Simulation summary

At the DFT (PBE) level, InGa3AlN5 (Cm) shows an a-axis lattice constant of 10.84 Å, a lattice constant b of 3.256 Å, a unit-cell parameter c of 8.006 Å, a volumetric mass density of 5.689 g cm⁻³, a mean nearest-neighbor separation of 1.959 Å and a conventional unit cell angle β of 119.5 deg.